When C16H38Cl2CuN6O8 (P-1) is calculated with r2SCAN+rVV10, the atomic volume is 8 Å³/atom.

We ran r2SCAN meta-GGA on AgNb13O33 (C2, monoclinic) and found that its atomic volume is 14 Å³/atom.

When CuAu6In (P4/mmm) is calculated with r2SCAN meta-GGA, the atomic volume is 17 Å³/atom.

When LaVN3 (P1) is calculated with r2SCAN meta-GGA, the atomic volume is 14 Å³/atom.

When ScCu3Al2 (P63/mmc, hexagonal) is calculated with r2SCAN meta-GGA, the atomic volume is 14 Å³/atom.

When Cd2Ge2As3P (C2, monoclinic) is calculated with r2SCAN+rVV10, the atomic volume is 24 Å³/atom.

When Nb5Mo4Au (P4/mmm) is calculated with r2SCAN meta-GGA, the atomic volume is 17 Å³/atom.

We ran r2SCAN meta-GGA on La4CoAg2 (C2/m, monoclinic) and found that its atomic volume is 29 Å³/atom.

We ran r2SCAN meta-GGA on NaTcF5 (C2/c, monoclinic) and found that its atomic volume is 15 Å³/atom.

When KAgBeCl4 (P21/m, monoclinic) is calculated with r2SCAN+rVV10, the atomic volume is 23 Å³/atom.

When Tl4PaNp3O12 (C2/m, monoclinic) is calculated with r2SCAN meta-GGA, the atomic volume is 16 Å³/atom.

When BaCo2In3 (Cmcm, orthorhombic) is calculated with r2SCAN meta-GGA, the atomic volume is 23 Å³/atom.

We ran r2SCAN+U+rVV10 on TlCoSbCl6 (P312) and found that its atomic volume is 29 Å³/atom.

We ran r2SCAN meta-GGA on Pb3PoO4Br2 (Amm2, orthorhombic) and found that its atomic volume is 21 Å³/atom.

We ran r2SCAN meta-GGA on La2ZrIr3Ge4 (P-4m2, tetragonal) and found that its atomic volume is 20 Å³/atom.

When LaPdSi (I41md, tetragonal) is calculated with r2SCAN meta-GGA, the atomic volume is 22 Å³/atom.